First-principles data

SnWO5 [I4mm], on the lattice of TiWO5 by DFT-r2SCAN -> mean nearest-neighbor separation 1.825 Å, mean bond length between the Sn site and its 5 nearest neighbours 1.926 Å
Cu₂ZrP₂ [P3̄m1], +2.4% uniaxial strain along [0001], other dimensions held by DFT-PBEsol -> mean nearest-neighbor separation 2.362 Å, shortest Cu–neighbor distance in the first coordination shell 2.282 Å, distance from copper to the furthest atom in its first coordination sphere 2.409 Å